Computed values

1. (101)-oriented α-cristobalite SiO2 with a single-silanol surface concentration of 4.9 × 10¹⁴ cm⁻², Cl atom (in Cl2H2MoO2; bonded to Mo) of the adsorbed product of the step O-MoCl3(OH)* + H2O → O-MoCl2(OH)2* + HCl (earlier: MoCl5 binds at O-H and loses Cl as HCl, then H2O replaces the grafted group's Cl with OH, releasing HCl), adsorbed at a surface density of 0.61 × 10¹⁴ per cm²: r2SCAN on r2SCAN+rVV10 geometries (remark: the product may have lower forms) Cl Bader charge (ground state) -0.47 e, net Bader charge of the core-ionized chlorine atom, core-hole charge included 0.13 e, Bader electrons gained by the adsorbate upon core-hole creation (overestimates the charge transfer) 0.20
2. bare CoSi2(111), ending in a Si-Co-Si trilayer, Cl atom (bonded to Si and Co of the surface) of reacted SiMe2Cl2 (split into C2H6ClSi (on Co) and Cl (on Co and Si)), coverage 0.91 per nm²: r2SCAN on r2SCAN+rVV10 geometries (remark: other products may be lower) Cl Bader charge (ground state) -0.67 e, net Bader charge of the core-ionized chlorine atom, core-hole charge included -0.09 e, Bader electrons gained by the adsorbate upon core-hole creation (overestimates the charge transfer) 0.47
3. a-Al2O3 with F coverage of 7.2 nm⁻², Cl atom (bonded to Ta; Cl-Ta 2.26 Å; one of 2 alike) of intact adsorbed TaCl5, adsorbed at a surface density of 0.90 × 10¹⁴ per cm²: r2SCAN on r2SCAN+rVV10 geometries (remark: one small patch, and a learned potential made the glass; the surface is metastable, as it has a lower form; a bond of the surface opens) Cl Bader charge (ground state) -0.45 e, net Bader charge of the core-ionized chlorine atom, core-hole charge included 0.14 e, Bader electrons gained by the adsorbate upon core-hole creation (overestimates the charge transfer) 0.15, highest minus lowest initial-state Cl 2p3/2 core-level shift (CLS) among like atoms 0.15 eV
4. pristine C54 TiSi2(001), Cl atom (bonded to 2 Ti of the surface) of reacted HCl (split into Cl (on Ti) and H (on Si and Ti)), adsorbed at a surface density of 0.64 × 10¹⁴ per cm²: r2SCAN on r2SCAN+rVV10 geometries (remark: the thin slab distorts; the surface is metastable, as it has a lower form; includes a rearrangement of the slab; other products may be lower) Cl Bader charge (ground state) -0.70 e, net Bader charge of the core-ionized chlorine atom, core-hole charge included -0.08 e, Bader electrons gained by the adsorbate upon core-hole creation (overestimates the charge transfer) 0.37
5. 4H-carborundum, Cl_C–N_C center, 4H polytype, charge +2, on the C site with 4 Si at 1.88 to 1.90 Å, atom: Cl with 4 Si at 2.21 to 2.67 Å and 1 N at 2.74 Å, part of the defect: r²SCAN net Bader charge on Cl in the ground state -0.90 e
6. HfO2(-111) (monoclinic, hydroxylated, 2.3 terminal OH nm⁻² + 2.3 bridging OH nm⁻²), Cl atom (bonded to Mo; one of 2 alike) of intact adsorbed MoOCl4, adsorbed at a surface density of 0.76 × 10¹⁴ per cm²: r2SCAN on r2SCAN+rVV10 geometries (remark: partly dissociated, with a bond stretched by over 18%; a bond of the surface opens; less sure, as electrons probably drifted into a level that the hole pulls down) net Bader charge of the core-ionized chlorine atom, core-hole charge included 0.11 e, Bader electrons gained by the adsorbate upon core-hole creation (overestimates the charge transfer) 0.32
7. clean monoclinic ZrO2(-111) surface, Cl atom (bonded to 2 Zr of the surface; one of 2 alike) of the adsorbed product of the step HfCl3* → HfCl2* + Cl* (earlier: HfCl4 dissociates at its bond to Cl), adsorbed at a surface density of 0.75 × 10¹⁴ per cm²: r2SCAN on r2SCAN+rVV10 geometries (remark: the product may have lower forms) Cl Bader charge (ground state) -0.70 e, net Bader charge of the core-ionized chlorine atom, core-hole charge included 0.03 e, Bader electrons gained by the adsorbate upon core-hole creation (overestimates the charge transfer) 0.21
8. Mo(110) surface with a 1/2 ML (2×1) oxygen overlayer in threefold sites, Cl atom (bonded to Hf; one of 2 alike) of intact adsorbed HfCl4, adsorbed at a surface density of 0.89 × 10¹⁴ per cm²: r2SCAN on r2SCAN+rVV10 geometries (remark: at best metastable, as a reacted form is lower) Cl Bader charge (ground state) -0.59 e, net Bader charge of the core-ionized chlorine atom, core-hole charge included 0.06 e, Bader electrons gained by the adsorbate upon core-hole creation (overestimates the charge transfer) 0.52
9. AlN(0001) with 0.75 ML NH2 and 0.25 ML NH3 together capping every top Al atom, Cl atom (bonded to Mo; one of 2 alike) of intact adsorbed MoO2Cl2, adsorbed at a surface density of 1.00 × 10¹⁴ per cm²: r2SCAN on r2SCAN+rVV10 geometries (remark: the slab has an unscreened polarization field; less sure, as electrons probably drifted into a level that the hole pulls down) net Bader charge of the core-ionized chlorine atom, core-hole charge included 0.12 e, Bader electrons gained by the adsorbate upon core-hole creation (overestimates the charge transfer) 0.32
10. bare Si(100) in the p(2×2) buckled-dimer reconstruction, Cl atom (bonded to Si of the surface; one of 2 alike) of reacted SnCl4 (split into Cl2Sn (on Si) and 2 × Cl (on Si)), adsorbed at a surface density of 0.85 × 10¹⁴ per cm²: r2SCAN on r2SCAN+rVV10 geometries (remark: other products may be lower) Cl Bader charge (ground state) -0.77 e, net Bader charge of the core-ionized chlorine atom, core-hole charge included -0.04 e, Bader electrons gained by the adsorbate upon core-hole creation (overestimates the charge transfer) 0.18
11. InGaZnO4 (amorphous, 6.9 surface OH per nm²), Cl atom (in a molecule with no bond to the surface; accepting 2 H bonds from O) of intact adsorbed SiMe3Cl, adsorbed at a surface density of 0.86 × 10¹⁴ per cm²: r2SCAN on r2SCAN+rVV10 geometries (remark: one small patch, and a learned potential made the glass; the surface is metastable, as it has a lower form; partly dissociated, with a bond stretched by over 18%; at best metastable, as a reacted form is lower) Cl Bader charge (ground state) -0.74 e, net Bader charge of the core-ionized chlorine atom, core-hole charge included 0.02 e, Bader electrons gained by the adsorbate upon core-hole creation (overestimates the charge transfer) 0.15
12. gaseous boron trichloride (BCl3), Cl atom (bonded to B; one of 3 alike), isolated-molecule calculation: r2SCAN on r2SCAN+rVV10 geometries Cl Bader charge (ground state) -0.69 e, net Bader charge of the core-ionized chlorine atom, core-hole charge included 0.07 e
13. bare anatase TiO2(101), Cl atom (bonded to Mo) of intact adsorbed MoO2Cl2, coverage 0.86 per nm²: r2SCAN on r2SCAN+rVV10 geometries (remark: partly dissociated, with a bond stretched by over 18%) Cl Bader charge (ground state) -0.45 e, net Bader charge of the core-ionized chlorine atom, core-hole charge included 0.14 e, Bader electrons gained by the adsorbate upon core-hole creation (overestimates the charge transfer) 0.27
14. pristine GaAs(110), Cl atom (bonded to Ga of the surface) of the adsorbed product of the step MoO2Cl2 → MoO2Cl* + Cl*, adsorbed at a surface density of 0.74 × 10¹⁴ per cm²: r2SCAN on r2SCAN+rVV10 geometries (remark: the product may have lower forms) Cl Bader charge (ground state) -0.61 e, net Bader charge of the core-ionized chlorine atom, core-hole charge included 0.06 e, Bader electrons gained by the adsorbate upon core-hole creation (overestimates the charge transfer) 0.25
15. clean W(110), Cl atom (bonded to 3 W of the surface; one of 4 alike) of the adsorbed product of the step MoCl3* → MoCl2* + Cl* (earlier: MoCl5 dissociates at its bond to Cl, then the fragment gives Cl to the face), adsorbed at a surface density of 0.88 × 10¹⁴ per cm²: r2SCAN on r2SCAN+rVV10 geometries (remark: one Cl had left the Mo atom beforehand, which the equation doesn't show; the product may have lower forms) Cl Bader charge (ground state) -0.63 e, net Bader charge of the core-ionized chlorine atom, core-hole charge included -0.12 e, Bader electrons gained by the adsorbate upon core-hole creation (overestimates the charge transfer) 0.58, highest minus lowest initial-state Cl 2p3/2 core-level shift (CLS) among like atoms 0.14 eV
16. bare Cu(111), Cl atom (in C3H7Cl2Si; bonded to Si, and to Cu of the surface) of reacted Si(nPr)Cl3 (split into C3H7Cl2Si (on Cu) and Cl (on Cu)), coverage 1.14 per nm²: r2SCAN on r2SCAN+rVV10 geometries (remark: other products may be lower) Cl Bader charge (ground state) -0.74 e, net Bader charge of the core-ionized chlorine atom, core-hole charge included -0.08 e, Bader electrons gained by the adsorbate upon core-hole creation (overestimates the charge transfer) 0.60
17. Ru(0001), with a quarter layer of O in hcp hollows (2×2), Cl atom (bonded to Ti, and to 3 Ru of the surface) of intact adsorbed TiCl4, coverage 0.99 per nm²: r2SCAN on r2SCAN+rVV10 geometries (remark: partly dissociated, with a bond stretched by over 18%; at best metastable, as a reacted form is lower; a bond of the surface opens) Cl Bader charge (ground state) -0.51 e, net Bader charge of the core-ionized chlorine atom, core-hole charge included -0.04 e, Bader electrons gained by the adsorbate upon core-hole creation (overestimates the charge transfer) 0.64
18. bare Ge(100) in the p(2×2) buckled-dimer reconstruction, Cl atom (in Cl3Hf; bonded to Hf; Cl-Hf 2.30 Å) of the adsorbed product of the step HfCl4 → HfCl3* + Cl*, adsorbed at a surface density of 0.78 × 10¹⁴ per cm²: r2SCAN on r2SCAN+rVV10 geometries (remark: the product may have lower forms) Cl Bader charge (ground state) -0.59 e
19. bare NiSi(010), in the setting Pnma, whose b is the shortest axis, Cl atom (bonded to Si of the surface) of reacted SiH3Cl (split into SiH3 (on Ni and Si) and Cl (on Si)), coverage 0.89 per nm²: r2SCAN on r2SCAN+rVV10 geometries (remark: the thin slab distorts; the surface is metastable, as it has a lower form; other products may be lower) Cl Bader charge (ground state) -0.77 e, net Bader charge of the core-ionized chlorine atom, core-hole charge included -0.09 e, Bader electrons gained by the adsorbate upon core-hole creation (overestimates the charge transfer) 0.45
20. gaseous trichloro(propyl)silane (Si(nPr)Cl3), Cl atom (bonded to Si; one of 3 alike), isolated molecule: r2SCAN on r2SCAN+rVV10 geometries Cl Bader charge (ground state) -0.75 e, net Bader charge of the core-ionized chlorine atom, core-hole charge included 0.04 e
21. Al3Ru2 (I4/mmm, no. 139), Cl bound to the Ru vacancy, 4 Ru and 5 Al neighbouring Cl, after migration of one Al from its own sublattice to that of Ru: r²SCAN QTAIM atomic charge q(Cl) -0.70 e, Cl Bader volume 14.6 Å3
22. Ir(111), with a quarter layer of O in fcc hollows (2×2), Cl atom (in CH3Cl2Si; bonded to Si) of reacted SiMeCl3 (split into CH3Cl2Si (on Ir and O) and Cl (on Ir)), coverage 0.98 per nm²: r2SCAN on r2SCAN+rVV10 geometries (remark: other products may be lower) Cl Bader charge (ground state) -0.75 e, net Bader charge of the core-ionized chlorine atom, core-hole charge included -0.02 e, Bader electrons gained by the adsorbate upon core-hole creation (overestimates the charge transfer) 0.45
23. clean Co(0001), Cl atom (in Cl4Mo; bonded to Mo, and to 2 Co of the surface) of reacted MoCl5 (split into Cl4Mo (on Co) and Cl (on Co)), adsorbed at a surface density of 1.19 × 10¹⁴ per cm²: r2SCAN on r2SCAN+rVV10 geometries (remark: other products may be lower) Cl Bader charge (ground state) -0.56 e, net Bader charge of the core-ionized chlorine atom, core-hole charge included -0.04 e, Bader electrons gained by the adsorbate upon core-hole creation (overestimates the charge transfer) 0.69
24. bare hexagonal La2O3(0001), Cl atom (bonded to 3 La of the surface) of the adsorbed product of the step MoO2Cl2 → MoO2Cl* + Cl*, coverage 0.83 per nm²: r2SCAN on r2SCAN+rVV10 geometries (remark: the product may have lower forms) Cl Bader charge (ground state) -0.76 e
25. β-Si3N4(0001) with 6.0 NH2 and 6.0 NH per nm², Cl atom (in Cl2H2HfN; bonded to Hf; accepting an H bond from N; one of 2 alike) of the adsorbed product of the step N-HfCl3* + NH3 → N-HfCl2(NH2)* + HCl (earlier: HfCl4 binds at N-H and loses Cl as HCl), coverage 0.67 per nm²: r2SCAN on r2SCAN+rVV10 geometries (remark: the product may have lower forms) Cl Bader charge (ground state) -0.74 e, net Bader charge of the core-ionized chlorine atom, core-hole charge included 0.03 e, Bader electrons gained by the adsorbate upon core-hole creation (overestimates the charge transfer) 0.23, highest minus lowest initial-state Cl 2p3/2 core-level shift (CLS) among like atoms 0.25 eV
26. bare TiN(100), Cl atom (bonded to Si) of intact adsorbed Si2Cl6, coverage 0.86 per nm²: r2SCAN on r2SCAN+rVV10 geometries (remark: partly dissociated, with a bond stretched by over 18%) Cl Bader charge (ground state) -0.73 e
27. bare InP(110), Cl atom (bonded to In of the surface) of reacted Cl2 (split into Cl (on In) and Cl (on P)), coverage 0.68 per nm²: r2SCAN on r2SCAN+rVV10 geometries (remark: other products may be lower) Cl Bader charge (ground state) -0.63 e, net Bader charge of the core-ionized chlorine atom, core-hole charge included 0.06 e, Bader electrons gained by the adsorbate upon core-hole creation (overestimates the charge transfer) 0.29
28. pristine RuAl(110), Cl atom (bonded to Al and 2 Ru of the surface; one of 3 alike) of reacted Si2Cl6 (split into Cl3Si2 (on Ru) and 3 × Cl (on Al and Ru)), adsorbed at a surface density of 1.00 × 10¹⁴ per cm²: r2SCAN on r2SCAN+rVV10 geometries (remark: other products may be lower) Cl Bader charge (ground state) -0.60 e, net Bader charge of the core-ionized chlorine atom, core-hole charge included -0.10 e, Bader electrons gained by the adsorbate upon core-hole creation (overestimates the charge transfer) 0.62, highest minus lowest initial-state Cl 2p3/2 core-level shift (CLS) among like atoms 0.23 eV
29. GaN(0001) with 0.75 ML OH and 0.25 ML H2O together capping every top Ga atom, Cl atom (in ClMoO2; bonded to Mo; accepting an H bond from O) of the adsorbed product of the step O-H* + MoO2Cl2 → O-MoO2Cl* + HCl, adsorbed at a surface density of 0.95 × 10¹⁴ per cm²: r2SCAN on r2SCAN+rVV10 geometries (remark: the slab has an unscreened polarization field; the surface is metastable, as it has a lower form; the product may have lower forms) Cl Bader charge (ground state) -0.60 e, net Bader charge of the core-ionized chlorine atom, core-hole charge included 0.08 e, Bader electrons gained by the adsorbate upon core-hole creation (overestimates the charge transfer) 0.24
30. bare Rh(111), Cl atom (bonded to Zr, and to Rh of the surface; one of 4 alike) of intact adsorbed ZrCl4, coverage 1.01 per nm²: r2SCAN on r2SCAN+rVV10 geometries Cl Bader charge (ground state) -0.56 e, net Bader charge of the core-ionized chlorine atom, core-hole charge included -0.03 e, Bader electrons gained by the adsorbate upon core-hole creation (overestimates the charge transfer) 0.63, highest minus lowest initial-state Cl 2p3/2 core-level shift (CLS) among like atoms 0.17 eV
31. bare bixbyite Y2O3(111), Cl atom (bonded to 3 Y of the surface) of reacted MoO2Cl2 (split into ClMoO2 (on O and Y) and Cl (on Y)), coverage 0.52 per nm²: r2SCAN on r2SCAN+rVV10 geometries (remark: other products may be lower) Cl Bader charge (ground state) -0.81 e, net Bader charge of the core-ionized chlorine atom, core-hole charge included 0.00 e, Bader electrons gained by the adsorbate upon core-hole creation (overestimates the charge transfer) 0.16